Computed values

When a (11-20)-oriented surface of rhombohedral potassium sodium iodide KNaI2 [R-3m] (4.7 Å thick layer) is calculated with PW91 (remark: doubtful: it includes the strain energy of another functional's geometry), the surface energy per unit area is 0.2 J/m2.